Simulation summary

[LAK on r2SCAN geometries] a-InGaZnO (In:Ga:Zn = 2:1:3), Zn atom (neighbours O at 1.88, 1.92, 2.10 and 2.11 Å; nearest metal Zn at 2.76 Å; 2.46 Å from the defect) at interstitial H (charge +1; as a hydroxyl; nearest metals Zn at 2.4 Å, Zn at 2.5 Å, Zn at 2.6 Å, Ga at 2.9 Å and Zn at 3.2 Å) (remark: such values missed their lab check; a learned potential made the glass; includes a lasting rearrangement of the glass): ⁶⁷Zn C_Q = -33.7 MHz, ηQ = 0.56